DFT results

We ran vdW-DF-cx on anti-NiAs-type niobium mononitride and found that its D(E) averaged from about 0.4 eV below to about 0.4 eV above EF is 0.320 states/eV per atom.

We ran r2SCAN meta-GGA on nitrogen-site arsenic (AsN) (site 4 of 6) in strontium molybdenum nitride SrMoN₃ (space group P1) (substituted fraction x = 1/18) and found that its a is 3.683 Å, its b lattice parameter is 6.438 Å, its length of lattice vector c is 6.802 Å, its average distance from the dopant site to its nearest neighbor is 2.272 Å and its lattice volume change on a per-atom basis is 4.455 %.

When a neutral germanium monovacancy (VGe) in Y₂MgGeO₆ (space group R3̄) (40-atom supercell) is calculated with DFT-LDA, the total spin magnetic moment of the cell is 4 Bohr magnetons and the highest spin magnetic moment among all atomic sites is 0.402 Bohr magnetons.

When cobalt-site magnesium (MgCo) in cobalt zirconium silicide Co₂ZrSi₂ (space group I4/mmm) (substituted fraction x = 1/10) is calculated with SOGGA, the D(E) averaged from about 0.4 eV below to about 0.4 eV above EF is 0.583 states/eV per atom.

We ran HSE12 on MnSrTeO₆(112̄0) (space group P312) (7.6-Å-thick slab) and found that its E_vac − E_CBM is 4.3 eV.

When Hf substituting for Sc in Rb2YScSe4 (space group P2/m) (1 in 4) is calculated with r2SCAN meta-GGA (remark: doubtful), the total spin magnetic moment of the cell is 0.330 Bohr magnetons and the highest spin magnetic moment among all atomic sites is 0.061 Bohr magnetons.

We ran TM on a slab model of the (100) surface of intermetallic Ag₄In₅ (t ≈ 10 Å, outermost In atoms replaced with Sn) and found that its D(E) averaged from about 0.2 eV below to about 0.2 eV above EF is 0.365 states/eV per atom.

When neutral antisite palladium on the tellurium sublattice (PdTe) in chromium palladium telluride CrPd₅Te (space group P4/mmm) (28-atom supercell) is calculated with HSE06 hybrid DFT (remark: not the ground state), the total spin magnetic moment of the cell is 14.69 Bohr magnetons and the highest spin magnetic moment among all atomic sites is 3.615 Bohr magnetons.

We ran HSE06 hybrid DFT on Se substituting for O (site 4 of 4) in La2ZnO4 (space group P-1) (1 in 16) and found that its ΔE_sub is 2.0 eV.

When a sheet of ScTeI (space group Pmmn) (2 layers) is calculated with mTASK, the ionisation energy is 5.5 eV.

We ran r2SCAN meta-GGA on Al₃InP₃Sb(112̄0) (space group R3m) (6.1-Å-thick slab) and found that its ionisation energy is 5.3 eV.

When intermetallic TiCo(001) (space group Cmcm) (6.0-Å-thick slab) is calculated with r²SCAN+rVV10, the γ_surf is 2.8 J/m^2.